Simulation summary

Within BLYP, CaFe₂ZrO₆ in R32, #155 (in the unit cell of CaAl₂ZrO₆) is found to have a net moment of 0.5 μB/atom.